* ScZrCoZn [P4mm, no. 99]: PBEsol+SOC electronic DOS in a window of about ±0.2 eV centered on the Fermi energy 0.810 states/eV per atom, maximum local spin moment 0.803 Bohr magnetons, largest single-atom μ_orb (magnitude) 0.040 Bohr magnetons
* YCuTl5 [P4/mmm], on the lattice of YCuIn5: LDA (remark: doubtful) electronic DOS in a window of about ±0.2 eV centered on the Fermi energy 0.491 states/eV per atom